First-principles data

1. Ti8Zn2C3N3 (P-3m1): r2SCAN shortest Ti–C bond length 2.05 Å, shortest Ti–N bond length 2.07 Å, shortest Ti–Zn bond length 2.81 Å
2. K2NaAg2Cl7 (I4/mmm): r2SCAN+rVV10 shortest Ag–Cl bond length 2.49 Å, shortest K–Cl bond length 3.06 Å, shortest Na–Cl bond length 3.42 Å
3. Sc3MoRu4 (R-3m): r2SCAN shortest Mo–Ru bond length 2.62 Å, shortest Sc–Ru bond length 2.66 Å
4. CaCuScTe3 (C2/m): r2SCAN+rVV10 shortest Cu–Te bond length 2.58 Å, shortest Sc–Te bond length 2.90 Å, shortest Ca–Te bond length 3.10 Å
5. K2LiCrH6 (P-3m1): r2SCAN shortest Cr–H bond length 1.74 Å, shortest Li–H bond length 1.97 Å, shortest K–H bond length 2.87 Å
6. BaBeTh2N4 (Cmcm): r2SCAN shortest Be–N bond length 1.67 Å, shortest Th–N bond length 2.30 Å, shortest Ba–N bond length 2.92 Å
7. Sc2Nb3Ge4 (P2_1/c): r2SCAN dNN(Ge–Ge) 2.57 Å, shortest Nb–Ge bond length 2.59 Å, shortest Sc–Ge bond length 2.75 Å
8. Na2Ag2TiS4 (I-42m): r2SCAN+rVV10 shortest Ti–S bond length 2.28 Å, shortest Ag–S bond length 2.56 Å, shortest Na–S bond length 2.69 Å
9. KPbInBr6 (P-31c): r2SCAN+rVV10 shortest In–Br bond length 2.69 Å, shortest Pb–Br bond length 3.02 Å, shortest K–Br bond length 3.23 Å
10. CsReCl6 (R-3): r2SCAN+rVV10 shortest Re–Cl bond length 2.32 Å, shortest Cs–Cl bond length 3.58 Å
11. Ba2Cu(AsO4)2 (P-1): r2SCAN+U shortest As–O bond length 1.68 Å, shortest Cu–O bond length 1.94 Å, shortest Ba–O bond length 2.73 Å
12. MgSe (magnesium selenide) (P4_2/mnm): r2SCAN+rVV10 shortest Mg–Se bond length 2.55 Å